First-principles data

IrNa4O5 [P-1] by r2SCAN => volume 11.8 A^3/atom